DFT results

According to r2SCAN+rVV10, F/Cu(110) (single adatom) has a shortest interatomic distance to Cu at the equilibrium adsorption site (lowest in energy) of 1.93 Å, a perpendicular height over the clean surface's highest atom, in the most favorable site of 1.55 Å, a Bader charge at the most stable site of -0.72 e and an adatom spin moment magnitude (Hirshfeld) at the preferred adsorption site of 0.00 Bohr magnetons.